Computed values

Al4 Mg1 Ru1 (space group Pmma) was studied in r2SCAN, where its imaginary part of the interband dielectric function at 3 eV equals 25 and its imaginary part of the interband dielectric function at 5 eV equals 8.0.
B1 Ge2 Ru3 Zr3 (space group P-62m) was studied in r2SCAN, where its imaginary part of the interband dielectric function at 3 eV equals 21 and its imaginary part of the interband dielectric function at 5 eV equals 11.
La3 Mg4 Pt4 (space group Immm) was studied in r2SCAN, where its imaginary part of the interband dielectric function at 0.5 eV equals 83, its imaginary part of the interband dielectric function at 0.75 eV equals 60, its imaginary part of the interband dielectric function at 1 eV equals 38, its imaginary part of the interband dielectric function at 1.25 eV equals 31, its imaginary part of the interband dielectric function at 1.5 eV equals 24 and its imaginary part of the interband dielectric function at 2 eV equals 14.
La2SbO (space group P4/nmm) was studied in r2SCAN+rVV10, where its imaginary part of the interband dielectric function at 0.5 eV equals 8.6, its imaginary part of the interband dielectric function at 0.75 eV equals 3.4, its imaginary part of the interband dielectric function at 1 eV equals 4.1, its imaginary part of the interband dielectric function at 1.25 eV equals 5.4, its imaginary part of the interband dielectric function at 1.5 eV equals 5.1 and its imaginary part of the interband dielectric function at 2 eV equals 3.2.
Within r2SCAN, Ag1 Au2 Mg8 (space group Immm) is found to have an imaginary part of the interband dielectric function at 0.5 eV of 92, an imaginary part of the interband dielectric function at 0.75 eV of 51, an imaginary part of the interband dielectric function at 1 eV of 31, an imaginary part of the interband dielectric function at 1.25 eV of 21, an imaginary part of the interband dielectric function at 1.5 eV of 18 and an imaginary part of the interband dielectric function at 2 eV of 22.
Within r2SCAN, Al3 Co1 Zr2 (space group R-3m) is found to have an imaginary part of the interband dielectric function at 0.5 eV of 63, an imaginary part of the interband dielectric function at 0.75 eV of 46, an imaginary part of the interband dielectric function at 1 eV of 41, an imaginary part of the interband dielectric function at 1.25 eV of 33, an imaginary part of the interband dielectric function at 1.5 eV of 26 and an imaginary part of the interband dielectric function at 2 eV of 19.
Al1 Ga1 Hf2 (space group P21/m) was studied in r2SCAN, where its imaginary part of the interband dielectric function at 0.5 eV equals 30, its imaginary part of the interband dielectric function at 0.75 eV equals 21, its imaginary part of the interband dielectric function at 1 eV equals 18, its imaginary part of the interband dielectric function at 1.25 eV equals 16, its imaginary part of the interband dielectric function at 1.5 eV equals 15 and its imaginary part of the interband dielectric function at 2 eV equals 15.
Within r2SCAN, Ta5 W2 (space group R-3m) is found to have an imaginary part of the interband dielectric function at 0.5 eV of 84, an imaginary part of the interband dielectric function at 0.75 eV of 64, an imaginary part of the interband dielectric function at 1 eV of 30, an imaginary part of the interband dielectric function at 1.25 eV of 16, an imaginary part of the interband dielectric function at 1.5 eV of 13 and an imaginary part of the interband dielectric function at 2 eV of 16.
Ag6 Ga2 La1 (space group P4/mmm) was studied in r2SCAN, where its imaginary part of the interband dielectric function at 0.5 eV equals 99, its imaginary part of the interband dielectric function at 0.75 eV equals 64, its imaginary part of the interband dielectric function at 1 eV equals 45, its imaginary part of the interband dielectric function at 1.25 eV equals 27, its imaginary part of the interband dielectric function at 1.5 eV equals 22 and its imaginary part of the interband dielectric function at 2 eV equals 14.
Ag1 Ca2 Ir1 N1 (space group P4/mmm) was studied in r2SCAN, where its imaginary part of the interband dielectric function at 0.5 eV equals 21, its imaginary part of the interband dielectric function at 0.75 eV equals 12, its imaginary part of the interband dielectric function at 1 eV equals 13, its imaginary part of the interband dielectric function at 1.25 eV equals 19, its imaginary part of the interband dielectric function at 1.5 eV equals 15 and its imaginary part of the interband dielectric function at 2 eV equals 11.
Al1 Ba1 Si1 Zn2 (space group Imm2) was studied in r2SCAN, where its imaginary part of the interband dielectric function at 3 eV equals 19 and its imaginary part of the interband dielectric function at 5 eV equals 6.7.
Within r2SCAN, SrZn3 (space group Pnma) is found to have an imaginary part of the interband dielectric function at 3 eV of 7.2 and an imaginary part of the interband dielectric function at 5 eV of 3.8.
Y3Au7Al4 (space group C2/m) was studied in r2SCAN, where its imaginary part of the interband dielectric function at 3 eV equals 8.3 and its imaginary part of the interband dielectric function at 5 eV equals 7.7.
Ag3 Mg2 S6 Sn1 (space group C2/m) was studied in r2SCAN, where its imaginary part of the interband dielectric function at 0.5 eV equals 7.8, its imaginary part of the interband dielectric function at 0.75 eV equals 4.0, its imaginary part of the interband dielectric function at 1 eV equals 1.8, its imaginary part of the interband dielectric function at 1.25 eV equals 1.3, its imaginary part of the interband dielectric function at 1.5 eV equals 1.4 and its imaginary part of the interband dielectric function at 2 eV equals 2.2.
As1 In2 Pd6 (space group P-62m) was studied in r2SCAN, where its imaginary part of the interband dielectric function at 0.5 eV equals 48, its imaginary part of the interband dielectric function at 0.75 eV equals 31, its imaginary part of the interband dielectric function at 1 eV equals 18, its imaginary part of the interband dielectric function at 1.25 eV equals 16, its imaginary part of the interband dielectric function at 1.5 eV equals 20 and its imaginary part of the interband dielectric function at 2 eV equals 25.
Within r2SCAN, Au1 Pd1 Y1 Zn1 (space group R3m) is found to have an imaginary part of the interband dielectric function at 3 eV of 8.0 and an imaginary part of the interband dielectric function at 5 eV of 4.9.
Cu2GeS3 (space group P31m) was studied in r2SCAN, where its imaginary part of the interband dielectric function at 0.5 eV equals 6.6, its imaginary part of the interband dielectric function at 0.75 eV equals 9.0, its imaginary part of the interband dielectric function at 1 eV equals 6.4, its imaginary part of the interband dielectric function at 1.25 eV equals 4.8, its imaginary part of the interband dielectric function at 1.5 eV equals 3.4 and its imaginary part of the interband dielectric function at 2 eV equals 6.1.
Within r2SCAN, F2 Ru1 Y2 (space group I4/mmm) is found to have an imaginary part of the interband dielectric function at 3 eV of 6.9 and an imaginary part of the interband dielectric function at 5 eV of 3.7.
Mg1 Pt5 Sc6 (space group Immm) was studied in r2SCAN, where its imaginary part of the interband dielectric function at 3 eV equals 6.4 and its imaginary part of the interband dielectric function at 5 eV equals 14.
Within r2SCAN, Sr3Cu2Si4 (space group C2/m) is found to have an imaginary part of the interband dielectric function at 0.5 eV of 13, an imaginary part of the interband dielectric function at 0.75 eV of 22, an imaginary part of the interband dielectric function at 1 eV of 13, an imaginary part of the interband dielectric function at 1.25 eV of 11, an imaginary part of the interband dielectric function at 1.5 eV of 10 and an imaginary part of the interband dielectric function at 2 eV of 11.
SrNiPtAl5 (space group Imm2) was studied in r2SCAN, where its imaginary part of the interband dielectric function at 0.5 eV equals 42, its imaginary part of the interband dielectric function at 0.75 eV equals 38, its imaginary part of the interband dielectric function at 1 eV equals 36, its imaginary part of the interband dielectric function at 1.25 eV equals 32, its imaginary part of the interband dielectric function at 1.5 eV equals 21 and its imaginary part of the interband dielectric function at 2 eV equals 17.
Ag1 In3 La2 Pt2 Y1 (space group Amm2) was studied in r2SCAN, where its imaginary part of the interband dielectric function at 3 eV equals 13 and its imaginary part of the interband dielectric function at 5 eV equals 6.5.
Within r2SCAN, Ca3Al11 (space group Immm) is found to have an imaginary part of the interband dielectric function at 3 eV of 18 and an imaginary part of the interband dielectric function at 5 eV of 3.8.
In1 Y2 Zn1 (space group Fm-3m) was studied in r2SCAN, where its imaginary part of the interband dielectric function at 0.5 eV equals 19, its imaginary part of the interband dielectric function at 0.75 eV equals 12, its imaginary part of the interband dielectric function at 1 eV equals 20, its imaginary part of the interband dielectric function at 1.25 eV equals 31, its imaginary part of the interband dielectric function at 1.5 eV equals 30 and its imaginary part of the interband dielectric function at 2 eV equals 22.
Within r2SCAN, Cu3 Ga1 Ni2 (space group Cmcm) is found to have an imaginary part of the interband dielectric function at 0.5 eV of 67, an imaginary part of the interband dielectric function at 0.75 eV of 46, an imaginary part of the interband dielectric function at 1 eV of 38, an imaginary part of the interband dielectric function at 1.25 eV of 30, an imaginary part of the interband dielectric function at 1.5 eV of 23 and an imaginary part of the interband dielectric function at 2 eV of 17.
Within r2SCAN, Hf4Ni2SbP (space group Pm) is found to have an imaginary part of the interband dielectric function at 0.5 eV of 54, an imaginary part of the interband dielectric function at 0.75 eV of 47, an imaginary part of the interband dielectric function at 1 eV of 33, an imaginary part of the interband dielectric function at 1.25 eV of 24, an imaginary part of the interband dielectric function at 1.5 eV of 17 and an imaginary part of the interband dielectric function at 2 eV of 14.
Within r2SCAN, Au11 Ca1 Ga1 (space group C2/m) is found to have an imaginary part of the interband dielectric function at 3 eV of 8.7 and an imaginary part of the interband dielectric function at 5 eV of 5.1.
Within r2SCAN, C4 Nb2 Sc3 (space group C2/m) is found to have an imaginary part of the interband dielectric function at 3 eV of 11 and an imaginary part of the interband dielectric function at 5 eV of 8.9.
ScTe (scandium monotelluride) (space group Fm-3m) was studied in r2SCAN+rVV10, where its imaginary part of the interband dielectric function at 0.5 eV equals 12, its imaginary part of the interband dielectric function at 0.75 eV equals 5.0, its imaginary part of the interband dielectric function at 1 eV equals 4.8, its imaginary part of the interband dielectric function at 1.25 eV equals 4.9, its imaginary part of the interband dielectric function at 1.5 eV equals 3.7 and its imaginary part of the interband dielectric function at 2 eV equals 2.2.
Within r2SCAN, Hf1 Mo3 Nb2 (space group P4/mmm) is found to have an imaginary part of the interband dielectric function at 3 eV of 20 and an imaginary part of the interband dielectric function at 5 eV of 17.
Ca1 Zn2 (space group P63/mmc) was studied in r2SCAN, where its imaginary part of the interband dielectric function at 3 eV equals 5.2 and its imaginary part of the interband dielectric function at 5 eV equals 5.9.
Cu1 Rb1 Se3 Y1 (space group P21/m) was studied in r2SCAN+rVV10, where its imaginary part of the interband dielectric function at 0.5 eV equals 8.8, its imaginary part of the interband dielectric function at 0.75 eV equals 3.4, its imaginary part of the interband dielectric function at 1 eV equals 2.3, its imaginary part of the interband dielectric function at 1.25 eV equals 1.6, its imaginary part of the interband dielectric function at 1.5 eV equals 1.8 and its imaginary part of the interband dielectric function at 2 eV equals 1.8.